Computed values

When molybdenum palladium phosphide (MoPdP2) (P6_3/mmc) is calculated with r2SCAN meta-GGA, the Re εr at 633 nm wavelength is 11 and the ε″(633 nm) is 22.

When La5Pt2 (C2/c) is calculated with r2SCAN meta-GGA, the number of electrons in occupied 5d states per La atom is 2.2, the centre of gravity of the occupied La 5d states with respect to the Fermi energy is -1.61 eV, the number of electrons in occupied 4f states per La atom is 0.1, the centre of gravity of the occupied La 4f states with respect to the Fermi energy is -1.86 eV, the number of electrons in occupied 5d states per Pt atom is 8.8 and the centre of gravity of the occupied Pt 5d states with respect to the Fermi energy is -3.67 eV.